DFT (r2SCAN) gives Al1 Ga1 Sc2 Se6 in Cm, #8 an average electron effective mass of 0.33 m0.
CHGNet 0.3.0 (machine-learned potential) predicts that Mn8 Si1 Zr3 in P3m1, #156 (uniaxial strain ε = -2.4% along [0001]) has an atomic volume of 13.6 A^3/atom.
DFT (r2SCAN) gives Al2 Ba1 O6 Ti1 in R32, #155 a calculated band-gap energy of 1.78 eV.
MACE-MPA-0 (machine-learned potential) gives Co2 Ni1 Pd1 in Cmmm, #65 a polycrystalline shear modulus in the Voigt-Reuss-Hill approximation of 105.1 GPa, a Young's modulus (Voigt–Reuss–Hill average) of 267.1 GPa, an isotropic Poisson ratio (VRH) of 0.271, a speed of sound (longitudinal, polycrystalline) of 5.905 km/s, a polycrystalline transverse sound velocity of 3.309 km/s and a Θ_D (elastic) of 475.8 K.
DFT (PBE) gives K3 Nb1 O9 Ta2 in P4/mmm, #123 ([100], [001] shear strain component = +6.75%) an average electron effective mass of 0.39 m0.
DFT (PBE) predicts that Cd1 Hg1 S3 Zn1 in P3m1, #156 has a calculated smallest direct gap of 0.575 eV.
DFT (r2SCAN) gives Hg2Ge in Fm-3m a N(E) within ~0.2 eV of E_F of 0.360 states/eV per atom and an average v_F of 9.533 10⁵ m/s.
DFT (PBEsol) predicts that Al1 Ca1 N2 Tl1 in Cm, #8 (lattice fixed to that of CaTlInN₂) has a mean nearest-neighbour distance of 2.242 Å and a ⟨d⟩ from the Al site to its 3 NNs of 2.069 Å.
DFT (PBE) gives Ni3 Pd1 Si4 in Pm, #6 a N(E) within ~0.2 eV of E_F of 0.314 states/eV per atom.
Experiment gives Ge (Fd-3m) a bulk modulus of 77 GPa (experimental reference value). GFN1-xTB (tight binding) predicts that hexagonal-diamond germanium in P6₃/mmc, #194 has a K_0 of 70 GPa.
DFT (PBE) predicts that Al3 As2 B1 P2 in Pmm2, #25 (remark: without LO-TO splitting) has a highest phonon wavenumber at q = 0 (without LO–TO splitting) of 591 1/cm.
DFT (PBEsol) gives Li1 Na2 S6 Sb3 in P2/m, #10 an atomic volume of 20.8 A^3/atom.